Calculated properties

According to HSE06, O6Pb2TiZr (P4/mmm) has a calculated band gap of 2.89 eV.

At the HSE06 level, AlAs (I4/mmm) shows a calculated band gap of 0.00 eV. When AlAs (F-43m) is measured, the band gap is 2.16 eV (approximate).

According to SevenNet-l3i5 (machine-learned potential), Co4Fe8Ge3Sn (P-43m) has a bulk modulus of 130 GPa.

At the PBEsol+DMFT level, MnPbSc (P4/nmm) (in the unit cell of ScMnGe) shows a largest lasting moment of a d shell in the paramagnet of 2.300 μB and a largest instantaneous moment of a d shell of 2.829 μB.

At the HSE06 level, SiTa2 (I4/mcm) (uniaxially strained by +2.4% along [110], zero transverse strain) shows a calculated band gap of 0.00 eV. In the lab, unstrained SiTa2 (I4/mcm) shows a band gap of 0 eV (metallic, no gap).

According to PBEsol, Co2Ir2Ru3 (R-3m) has a magnetic moment of 0.41 μB per atom.

According to r²SCAN+D3(BJ), thortveitite-type Ge2In2O7 (C2/m) ([001]–[010] shear strain: +4.5%) has an electron effective mass of 0.26 electron masses.

At the HSE06 level, AgCa4Pd3Zn2 (C2) shows a formation energy of -0.64 eV per atom.

According to MS0, Br2GeY2 (P-3m1) (in the unit cell of La2GeBr2) has a calculated smallest direct gap of 1.222 eV.

According to PBEsol+DMFT, HfNNb2 (P4/nmm) has a calculated band gap of 0.00 eV.

At the AM05 level, CMn2 (C2/m) (parallel (FM) spin order) shows a density of states within about 0.4 eV of the Fermi level of 1.076 states/eV per atom, a spin polarisation near the Fermi level of 42.00 % and a largest spin moment on one atom of 1.557 μB.

At the PBEsol level, FeGaIn (Pmmm) (no spin) shows a calculated band gap of 0.00 eV.